Computed values

According to r2SCAN+rVV10, Sr6Bi3As (strontium bismuth arsenide) [P21/c] has an avg. Bader charge (Sr) of 1.38 e, an avg. Bader charge (Bi) of -2.06 e and an avg. Bader charge (As) of -2.12 e. At the r²SCAN level, SrPt2InSn [P21/m] shows an avg. Bader charge (Sr) of 1.46 e, an avg. Bader charge (Pt) of -1.26 e, an avg. Bader charge (In) of 0.45 e and an avg. Bader charge (Sn) of 0.62 e. At the r²SCAN level, Sc6CP2 [P21/c] shows an avg. Bader charge (Sc) of 1.17 e, an avg. Bader charge (C) of -2.38 e and an avg. Bader charge (P) of -2.32 e. According to r2SCAN+rVV10, strontium selenide [P63/mmc] has an avg. Bader charge (Sr) of 1.50 e and an avg. Bader charge (Se) of -1.50 e. At the r2SCAN+rVV10 level, Ba2IrPdN (barium iridium palladium nitride) [P4/mmm] shows an avg. Bader charge (Ba) of 1.27 e, an avg. Bader charge (Ir) of -0.18 e, an avg. Bader charge (Pd) of -1.10 e and an avg. Bader charge (N) of -1.27 e. According to r²SCAN, intermetallic ScPtCu2 [Pmmn] has an avg. Bader charge (Sc) of 1.63 e, an avg. Bader charge (Pt) of -1.31 e and an avg. Bader charge (Cu) of -0.16 e. According to r²SCAN, NaCdZn2F7 (sodium cadmium zinc fluoride) [Imma] has an avg. Bader charge (Na) of 0.91 e, an avg. Bader charge (Cd) of 1.53 e, an avg. Bader charge (Zn) of 1.52 e and an avg. Bader charge (F) of -0.78 e. According to r²SCAN, Sr3MgGe2O8 [P-3m1] has an avg. Bader charge (Sr) of 1.64 e, an avg. Bader charge (Mg) of 1.77 e, an avg. Bader charge (Ge) of 2.41 e and an avg. Bader charge (O) of -1.44 e. According to r2SCAN+rVV10, Na2AuSb2 (sodium gold antimonide) [C2/m] has an avg. Bader charge (Na) of 0.83 e, an avg. Bader charge (Au) of -0.81 e and an avg. Bader charge (Sb) of -0.43 e. According to r²SCAN, intermetallic Sr3Au3Zn8 [Immm] has an avg. Bader charge (Sr) of 1.37 e, an avg. Bader charge (Au) of -0.97 e and an avg. Bader charge (Zn) of -0.15 e. At the r²SCAN level, intermetallic Fe6NiIr [Cmmm] shows an avg. Bader charge (Fe) of 0.26 e, an avg. Bader charge (Ni) of -0.30 e and an avg. Bader charge (Ir) of -1.26 e. At the r²SCAN level, intermetallic Ni2Rh2IrPt2 [C2/m] shows an avg. Bader charge (Ni) of 0.34 e, an avg. Bader charge (Rh) of 0.06 e, an avg. Bader charge (Ir) of -0.22 e and an avg. Bader charge (Pt) of -0.29 e. At the r2SCAN+rVV10 level, CH6O8P2Pu [P21/c] shows an avg. Bader charge (Pu) of 2.68 e, an avg. Bader charge (H) of 0.45 e, an avg. Bader charge (C) of -1.37 e, an avg. Bader charge (P) of 3.69 e and an avg. Bader charge (O) of -1.42 e. At the r2SCAN+U level, CrTi2(PO4)3 [C2/c] shows an avg. Bader charge (Cr) of 1.59 e, an avg. Bader charge (Ti) of 2.34 e, an avg. Bader charge (P) of 3.91 e and an avg. Bader charge (O) of -1.50 e. According to r2SCAN+rVV10, RbCuPu2Se4 (rubidium copper plutonium selenide) [Cmcm] has an avg. Bader charge (Rb) of 0.80 e, an avg. Bader charge (Cu) of 0.35 e, an avg. Bader charge (Pu) of 1.71 e and an avg. Bader charge (Se) of -1.14 e. At the r²SCAN level, L12 hafnium trialuminide shows an avg. Bader charge (Hf) of 0.68 e and an avg. Bader charge (Al) of -0.23 e.